r2SCAN+U predicts that Sr2MnAlO5 (Ima2) has a vibrational free energy (50 K) of 64 meV/atom, a vibrational free energy (100 K) of 62 meV/atom, a vibrational free energy (200 K) of 52 meV/atom, a vibrational free energy (298 K) of 35 meV/atom, a vibrational free energy (600 K) of -55 meV/atom and a vibrational free energy (1000 K) of -230 meV/atom.

r2SCAN gives α-TeO2 a mean on site force constant (Te) of 393 N/m and a mean on site force constant (O) of 188 N/m.

r2SCAN gives In2O(PO4) (P-1) (at 600 K) a frequency below which heat is carried (50%) of 54 cm-1 and a frequency below which heat is carried (90%) of 228 cm-1.

r2SCAN predicts that Ca3SeS2 (P-3m1) (at 600 K) has a cubic forces at classical thermal displacements percent of harmonic of 26, a four phonon percent of heat carrying phonons scattering of 19 and a tunnelling percent of conductivity of 5.